Computed values

| crystal | space group | case | theory | remark | result |
|---|---|---|---|---|---|
| Al$_5$Ni$_2$Pt$_2$Rh(110) surface | P4/mmm, #123 | thickness t = 4.2 Å | hybrid DFT (HSE06) | doubtful: it includes the strain energy of another functional's geometry | surface formation energy 1.64 J m-2 |
| rubidium tetrachlorochromate(II) (Rb$_2$CrCl$_4$) | I4/mmm, #139 | (001)-oriented surface, thickness t = 7.9 Å | hybrid DFT (HSE06) | - | largest on-site spin moment 3.635 μB |